Computed values

ordered Mg0.5Zn0.5O in P3m1, (11-20) surface plane, thickness t = 4.9 Å; PW91; ionization energy 5.61 eV
AlN, sheet; r2SCAN; ionization energy 5.56 eV
Hf3S5Se, sheet; r2SCAN; ionization energy 6.57 eV
indium monosulfide (InS), freestanding sheet; optB86b-vdW; ionization energy 6.49 eV
ordered Sn0.25Ge0.75 in Pmn21, (100) surface plane, H-capped slab of thickness 4.2 Å; PBE; ionization energy 5.38 eV
ordered As2S1.5Se1.5 in Cm, freestanding sheet, 1L; PBE+D4; ionization energy 5.28 eV
t-hafnium oxide, (100) surface plane, thickness t = 5.4 Å; PBEsol; ionization energy 4.85 eV
CsCl-type cesium bromide, (110) surface plane, thickness t = 15.0 Å; PBEsol; ionization energy 5.23 eV; vs measured: CsBr (Pm-3m): ionisation energy 7.29 eV (photoelectric threshold)
ordered AlP0.5As0.5 in R3m, (11-20) surface plane, thickness t = 17.8 Å; PBEsol; ionization energy 5.47 eV
ZrGeO4 in Cmmm, (100) surface, 13.1 Å film; PBEsol; ionization energy 7.77 eV
AlBNAs in R3m, (11-20) surface plane, thickness t = 6.5 Å; HSE06@PBE; ionization energy 5.38 eV
InTe in R3m, sheet, 2 layers; PBE+D3(BJ); ionization energy 4.99 eV
monoclinic ZrO2 in P21/c, (001) surface, 10.4 Å film; RPBE; ionization energy 6.87 eV
disilicon dinitride oxide (Si2N2O), film with its surfaces parallel to the (010) planes, thickness ~8 Å, As replacing the outermost N atoms; PBE+D3; ionization energy 4.81 eV
WSSe in P-3m1, sheet, 3 layers; HSE06@PBE (remark: doubtful); ionization energy 5.38 eV
Li3Ga2AlO6 in C2/m, (010) surface plane, thickness t = 13.0 Å; PBEsol; ionization energy 5.79 eV